At the DFT code (PBE) level, Pt/Ru(0001) under +1% strain at 300 °C and 3000 Pa shows a lowest exchange energy E$_{ex}$ with the second layer of 0.70 eV, a barrier for the reaction of atomic oxygen with atomic hydrogen of 0.67 eV, a forward activation energy of the OH + H step of 0.29 eV and a log10(time to clean [s]) of -5.85. At the r2SCAN+rVV10 level, BeBiHf in No. 129 shows a calculated density of 10.34 g/cm^3, an energy relative to competing phases of 517 meV/atom, a cohesion energy of 4.15 eV/atom and a total DOS at the Fermi energy of 0.72 per eV per atom. According to r²SCAN, CoAlO3 in R3c has a volume per atom of 8 A^3/atom. At the RPBE level, the (110) surface of ZrAs in Fm-3m shows a hydrogen adsorption energy calculated with the RPBE functional of -0.66 eV. According to our DFT code (PBEsol), HfO2: polar orthorhombic HfO2 with 1 H added, in charge state +1, structure bb4b69 has an E − E$_{start}$ of -0.85 eV. At the r²SCAN level, a (010)-oriented surface of Ga$_2$MgNi in No. 63 (NSP calculation) shows an E$_{vac}$ − E$_F$ of 3.4 eV. At the DFT code (r2SCAN) level, Zn-doped CuInSe$_2$ (10^18 cm⁻³) grown at 600 °C with an anion share of 0.4 and a Cu share of 0.8 shows a log10 hole carrier concentration (cm-3) of 20.35, a thermal ionisation energy of the acceptor of 0.0386 eV and a thermodynamic supersaturation of -0.569 eV. According to VASP (PBE+U), the Sr center in 5-nm-thick Ga$_{20}$In$_{16}$N$_{36}$ has a trap level above the valence band edge of 0.7507 eV, an activation energy for electron capture of 0.219 eV, a log10 SRH carrier lifetime of -7.25 s and an internal QE at a drive current density of 1000 A/cm² of 39.3 %. At the HSE06 level, CuGeI$_3$ in No. 164 shows a calculated E$_g$ of 2.3 eV. At the VASP (HSE06 on PBE+U geometries) level, the Ca–P complex in 8-nm-thick Al$_2$Ga$_{18}$In$_{16}$N$_{36}$ shows a trap level above the valence band edge of 0.8419 eV, an activation energy for electron capture of 0.224 eV, a log10 SRH carrier lifetime of -6.88 s and a log10(IQE) at J = 10 A cm⁻² of 1.74 %. At the r²SCAN level, electron-doped CN/Si$_5$/F (ε = +1%, n$_{2D}$ = 1.8×10¹³ cm⁻²) shows an electric-field-induced change in E$_g$ of -124 meV and a capacitance equivalent thickness of 1.81 nm. At the r²SCAN level, BiInO$_6$Sr$_2$ in No. 148 shows a calculated density of 6.93 g/cm^3, an energy relative to competing phases of 16 meV/atom and a cohesion energy of 4.65 eV/atom.